Calculated properties

## Cd4Al2AsPN8 [Pm]
r2SCAN results
mean distance from P to its 4 nearest neighbours: 1.672 Å
mean distance from As to its 4 nearest neighbours: 1.800 Å

## LiCu₃TiSe₄ [P4̄3m]
PBEsol results
lowest optical phonon at the zone centre (negative if imaginary): 67.33 cm⁻¹
mean electronic relative permittivity: 7.900
long-wavelength refractive index (mean over directions): 2.811
birefringence (extraordinary less ordinary index): 0.000

## BaYPt₂ [Amm2]
PBEsol results
bulk modulus: 47 GPa

## HfIr₂In [Fm3̄m]
r2SCAN+rVV10 results
theoretical band gap: 0.00 eV

## La₂PdCuAl₄ [Amm2]
HSE06 results
volume: 21.0 Å³/atom

## Cu₂MnSbS₄ [I4̄2m]
HSE06 results
theoretical band gap: 0.00 eV

## KCsLiVTe₄ [I4̄]
PBEsol results
formation energy: -0.62 eV/atom

## CoPt [R3̄m], constrained to the RhPt lattice
r2SCAN results
density of states within about 0.2 eV of the Fermi level: 0.868 states/eV per atom
mean Fermi velocity: 4.120 10⁵ m/s
spin polarisation near the Fermi level: -54.72 %
largest spin moment on one atom: 2.144 μB
experiment: unstrained CoPt (CuAuI type, P4/mmm): ordered moment 1.6 μB (for Co, ordered)

## KLi₂SbS₄ [I4̄2m]
PBEsol results
elastic Debye temperature: 267.2 K

## CrCuSe4 [P2/m], on the lattice of CrAuSe4
GAM results
magnetic moment: 0.00 μB/atom

## FrBiBr6 [R-3], +2.25% biaxial strain in the (11-20) plane, other dimensions held
r2SCAN+rVV10 results
energy relative to the unstrained cell: 3.463 meV/atom
mean in-plane stress, positive in tension: 0.649 GPa

## PbCdSnSe₃ [P3m1]
HSE06 results
lowest optical phonon at the zone centre (negative if imaginary): 33.35 cm⁻¹

## ZrW2Si6 [C222]
PET-MAD-S 1.6 (machine-learned potential) results
bulk modulus: 176 GPa

## KZn₄Sb₃ [P4/mmm]
MACE-MPA-0 (machine-learned potential) results
remark: without LO-TO splitting
highest zone-center phonon: 171 cm-1

## CuHg₂GaTe₃S [Cm], under biaxial strain of +3.6% in the (001) plane
PBEsol results
lattice constant a: 8.796 Å
lattice constant b: 8.877 Å
lattice constant c: 7.296 Å
density: 6.886 g/cm³
mean distance to the nearest neighbour: 2.499 Å
shortest distance from Te to its first shell of neighbours: 2.586 Å

## ordered Cd₀.₅Hg₀.₅Te [R3m]
HISS results
volume: 34.7 Å³/atom